Calculated properties

formula; symmetry; system; method; result
Ni6Zn2N; P4/mmm; Co-for-Zn substitution (CoZn), site fraction 1/8; r2SCAN meta-GGA; "DOS within ~0.4 eV of E_F 0.689 states/eV per atom; spin polarisation near the Fermi level -31.84 %; net magnetic moment of the simulation cell (spin only) 8.881 μ_B; maximum local spin moment 2.217 μ_B"
AlB2; P6/mmm; Au-for-Al substitution (AuAl), site fraction 1/24; HSE06 hybrid DFT; DOS within ~0.4 eV of E_F 0.117 states/eV per atom
Ir16NiPt; C2/m; -; DFT-LDA; DOS within ~0.4 eV of E_F 1.057 states/eV per atom
MoNi2Si3; R3m; Re-for-Mo substitution (ReMo), site fraction 1/4; DFT-LDA; DOS within ~0.4 eV of E_F 0.496 states/eV per atom